First-principles data

Formula; Symmetry; Case; Theory; Result; measured
Co2P2Ti; I4/mmm, #139; -; PBEsol+SOC; "density of electronic states g(E) within roughly 0.2 eV on either side of the Fermi level 0.707 states/eV per atom; largest atomic spin magnetic moment 0.365 μB; maximum on-site orbital magnetic moment (absolute value) 0.011 μB"; -
body-centered cubic Ar; -; -; rVV10; cell volume per atom 34.3 Å³ per atom; -
IrO8Ti2W; Cmm2, #35; P = 20 GPa; BEEF-vdW; density of electronic states g(E) within roughly 0.4 eV on either side of the Fermi level 0.228 states/eV per atom; -
HgLi2SSe3Sn; Cm, #8; -; PBEsol0; calculated energy gap 2.41 eV; -
Cu5Sn; R32, #155; +2.25% [1-100]/[0001] shear strain; r²SCAN; calculated energy gap 0.00 eV; unstrained Cu5Sn (phase not stated): band gap 0 eV (metallic, no gap)
tetragonal perovskite O3SnSr; -; -; GGA-PBEsol; calculated energy gap 1.82 eV; O3SnSr (orthorhombic, Pnma): optical gap 3.88 eV (powder, UV-Vis reflectance)
La3Cu2Li4; C2/m; -; r²SCAN; formation enthalpy 0.02 eV per atom; -
Fe3B; Pnma; -1% biaxial strain in the (010) plane; HISS; net magnetic moment μ 1.91 μB per atom; -